Ba2RuIrGe2 (P-4m2); r2SCAN+rVV10; exfoliation energy: 32.0 meV/Å²; exfoliation energy: 99 meV/atom; layer states at Fermi level: 0.82 per eV per atom; layer work function: 2.39 eV; layer net moment: 0.48 μB per formula unit
MgO (Fm-3m), Li on Mg's site next to a vacancy of Mg; HSE06 (remark: the host may rearrange around Li_Mg–v_Mg(+1)); net spin moment (charge +1): 2 μB